barium calcium arsenide (BaCaAs2) (P-6m2); r2SCAN+rVV10 and r2SCAN; highest thickness-shear piezoelectric coupling K² 0.2 %; maximum e31,f of a clamped film 0.09 C/m2; largest energy harvesting figure of merit e31,f²/ε 0.09 GPa
ZrIrBi intermetallic (F-43m); r²SCAN; highest thickness-shear piezoelectric coupling K² 1.6 %; maximum e31,f of a clamped film 0.57 C/m2; largest energy harvesting figure of merit e31,f²/ε 1.5 GPa
indium sulphide (P6_1); r2SCAN+rVV10 and r2SCAN; highest thickness-shear piezoelectric coupling K² 1.4 %; maximum e31,f of a clamped film 0.18 C/m2; largest energy harvesting figure of merit e31,f²/ε 0.36 GPa
niobium vanadium oxide (NbV3O8) (Cm); r2SCAN+U and HSE06; highest thickness-shear piezoelectric coupling K² 3.1 %; maximum e31,f of a clamped film 0.50 C/m2; largest energy harvesting figure of merit e31,f²/ε 2.0 GPa
chromium vanadium molybdenum oxide (CrV2MoO6) (R3); r2SCAN+U and HSE06; highest thickness-shear piezoelectric coupling K² 0.6 %; maximum e31,f of a clamped film 0.54 C/m2; largest energy harvesting figure of merit e31,f²/ε 2.4 GPa
BiSiF7 (P21); r²SCAN; highest thickness-shear piezoelectric coupling K² 3.6 %; maximum e31,f of a clamped film 0.24 C/m2; largest energy harvesting figure of merit e31,f²/ε 0.57 GPa
Zn4O3S (I-42m); r²SCAN; highest thickness-shear piezoelectric coupling K² 7.6 %; maximum e31,f of a clamped film 0.68 C/m2; largest energy harvesting figure of merit e31,f²/ε 5.2 GPa
Ba3B6O11F2 (P2_1); r²SCAN; highest thickness-shear piezoelectric coupling K² 1.5 %; maximum e31,f of a clamped film 0.29 C/m2; largest energy harvesting figure of merit e31,f²/ε 1.1 GPa
Zn2VN3 (Cmc21); r²SCAN; highest thickness-shear piezoelectric coupling K² 1.5 %; maximum e31,f of a clamped film 0.68 C/m2; largest energy harvesting figure of merit e31,f²/ε 3.0 GPa
K2TiF6 (P63mc); r²SCAN; highest thickness-shear piezoelectric coupling K² 0.2 %; maximum e31,f of a clamped film 0.05 C/m2; largest energy harvesting figure of merit e31,f²/ε 0.04 GPa
AlGaSeS (P3m1); r2SCAN+rVV10 and r2SCAN; highest thickness-shear piezoelectric coupling K² 0.8 %; maximum e31,f of a clamped film 0.10 C/m2; largest energy harvesting figure of merit e31,f²/ε 0.2 GPa
lutetium bismuth oxide (LuBiO3) (R3c); r²SCAN; highest thickness-shear piezoelectric coupling K² 45.7 %; maximum e31,f of a clamped film 4.72 C/m2; largest energy harvesting figure of merit e31,f²/ε 45.3 GPa
ScInAs2O8 (I-4m2); r²SCAN; highest thickness-shear piezoelectric coupling K² 1.0 %; maximum e31,f of a clamped film 0.33 C/m2; largest energy harvesting figure of merit e31,f²/ε 1.1 GPa
barium bismuth gallium oxide (BaBi2Ga2O7) (C2); r²SCAN; highest thickness-shear piezoelectric coupling K² 4.3 %; maximum e31,f of a clamped film 0.58 C/m2; largest energy harvesting figure of merit e31,f²/ε 3.6 GPa
gallium telluride (Ga7Te10) (R32); r2SCAN+rVV10 and r2SCAN; highest thickness-shear piezoelectric coupling K² 0.1 %; maximum e31,f of a clamped film 0.06 C/m2; largest energy harvesting figure of merit e31,f²/ε 0 GPa
YSiF7 (P21); r²SCAN; highest thickness-shear piezoelectric coupling K² 3.6 %; maximum e31,f of a clamped film 0.32 C/m2; largest energy harvesting figure of merit e31,f²/ε 1.8 GPa
langasite-type catangasite; r²SCAN; highest thickness-shear piezoelectric coupling K² 6.0 %; maximum e31,f of a clamped film 1.41 C/m2; largest energy harvesting figure of merit e31,f²/ε 10.9 GPa
langasite-type NbAl3Sr3Si2O14; r²SCAN; highest thickness-shear piezoelectric coupling K² 4.0 %; maximum e31,f of a clamped film 0.61 C/m2; largest energy harvesting figure of merit e31,f²/ε 4.0 GPa
Sn2SeS (Pmc21); r2SCAN+rVV10 and r2SCAN; highest thickness-shear piezoelectric coupling K² 2.4 %; maximum e31,f of a clamped film 0.35 C/m2; largest energy harvesting figure of merit e31,f²/ε 0.42 GPa
TiO(IO3)2 (Cmc21); r2SCAN+rVV10 and r2SCAN; highest thickness-shear piezoelectric coupling K² 2.0 %; maximum e31,f of a clamped film 0.54 C/m2; largest energy harvesting figure of merit e31,f²/ε 2.4 GPa
Ag2GeS3 (Cc); r²SCAN; highest thickness-shear piezoelectric coupling K² 9.1 %; maximum e31,f of a clamped film 0.51 C/m2; largest energy harvesting figure of merit e31,f²/ε 2.8 GPa
Sr2Al2O5 (Ima2); r²SCAN; highest thickness-shear piezoelectric coupling K² 6.8 %; maximum e31,f of a clamped film 1.23 C/m2; largest energy harvesting figure of merit e31,f²/ε 9.0 GPa
strontium cobalt rhodium oxide (SrCoRhO6) (P1); r2SCAN+U and HSE06; highest thickness-shear piezoelectric coupling K² 1.1 %; maximum e31,f of a clamped film 0.59 C/m2; largest energy harvesting figure of merit e31,f²/ε 1.9 GPa
LaMgON (Pca21); r²SCAN; highest thickness-shear piezoelectric coupling K² 16.6 %; maximum e31,f of a clamped film 2.07 C/m2; largest energy harvesting figure of merit e31,f²/ε 14.7 GPa